| Compound | Symmetry | Functional | Remark | Net magnetic moment [μB per atom] | experimental value |
|---|---|---|---|---|---|
| V₃CS₂ | #166 | DFT (PBEsol) | - | 0.00 | - |
| TiMnCo4Ge2 | R-3m | DFT (r2SCAN) | - | 0.88 | Co2Mn0.5Ti0.5Ge (alloy, Fm-3m): saturation moment per atom 0.85 μB (low temperature compared to Tc, SQUID magnetometry) |
| TlSbSe₂ | #11 | r2SCAN+rVV10 | - | 0.00 | - |
| Ba4Ti3TaO12 | P4/mmm | DFT (r2SCAN) | - | 0.00 | - |
| FePdSnGeS₄ | #1 | r2SCAN+rVV10 | - | 0.00 | - |
| Cu₂NiWO₅ | #11 | r2SCAN+U | - | 0.00 | - |
| Si3As2S3 | P-1 | r2SCAN+rVV10 | - | 0.00 | - |
| SrFe₄Si₂P₂ | #139 | DFT (r2SCAN) | - | 0.00 | - |
| Y4MnN5 | P3m1 | DFT (r2SCAN) | - | 0.09 | - |
| PdAs₂S₄ | #12 | r2SCAN+rVV10 | - | 0.00 | - |
| Ni₂VGe | #194 | DFT (r2SCAN) | - | 0.00 | - |
| RhAs₄ | #15 | r2SCAN+rVV10 | - | 0.00 | - |
| Sm₂Au₉Al₁₄ | #139 | DFT (r2SCAN) | 4f moments left out | 0.00 | - |
| Ba₃SrTi₂Re₂O₁₂ | #224 | DFT (r2SCAN) | - | 0.00 | - |
| CaCuNiTe₃ | #11 | DFT (r2SCAN) | the magnetic order is undecided | 0.02 | - |
| Ni₂Ga₂O₅ | #3 | r2SCAN+U | the magnetic order is undecided | 0.06 | - |